{"compound": "half-Heusler lithium zinc arsenide", "system": "+2% uniaxial deformation along [110]", "method": "DFT-PBEsol", "E_strain [meV atom⁻¹]": 1.913, "uniaxial stress (tension positive) [GPa]": 2.108}
{"compound": "white tin (elemental tin)", "system": "+1% uniaxial deformation along [100]", "method": "SevenNet-l3i5 (machine-learned potential)", "E_strain [meV atom⁻¹]": 0.429, "uniaxial stress (tension positive) [GPa]": 0.481}
{"compound": "Y2In", "space_group": "P63/mmc", "system": "+2.4% uniaxial strain along [1-100]", "method": "PET-OMat-S (machine-learned potential)", "E_strain [meV atom⁻¹]": 2.379, "uniaxial stress (tension positive) [GPa]": 1.064}
{"compound": "CsRb2ReO4", "space_group": "I-4", "system": "+2.4% biaxial strain in the (001) plane, other dimensions held", "method": "MACE-MPA-0+D3(BJ) (machine-learned potential)", "E_strain [meV atom⁻¹]": 7.014, "half-trace of the in-plane stress tensor (compression negative) [GPa]": 1.959}